DFT results

compound  space group  system  theory  result
Tl3NdS3  P21/m  -  r2SCAN+rVV10  modulus of elasticity in shear 13 GPa; modulus of elasticity in tension 32 GPa
Mg2 Rh1 Zn3  R-3m, rhombohedral  -  r2SCAN+rVV10  V/N 15.5 Å³/atom
Au2 Pd5 Ta1  I4/mmm, tetragonal  N_i center  r²SCAN  binding energy of a single interstitial N atom -0.55 eV; ΔV_rel(N_i) 8.9 Å^3; change in the cell's net magnetic moment due to a single nitrogen interstitial 0.00 μB
perovskite LaTmO3  -  -  r²SCAN  self-trapping energy for holes 0.45 eV; position of the hole polaron level relative to the valence band edge 1.44 eV
Ba2Zn3Ge5  Ibam  (101) surface  the study of adsorption in HSE06 (starting from r2SCAN's structures)  Ead of H using HSE06 -0.18 eV
Ag8 Al8 Cd15 O32 Ta1  I-4, tetragonal  -  r²SCAN  V/N 14.5 Å³/atom
gamma-Ni31Si12  -  Li_i center  r²SCAN  change in the cell's net magnetic moment due to a single lithium interstitial 0.00 μB
Er1 O3 Sm1  Pnma, orthorhombic  -  r²SCAN  bulk modulus B0 159 GPa